Calculated properties

r²SCAN+U gives CrRh3O6 (space group P21/c) a calculated band gap of 1.01 eV.
hybrid DFT (HSE06) gives anti-K2NiF4-type Ba<sub>4</sub>As<sub>2</sub>O a calculated band gap of 1.23 eV.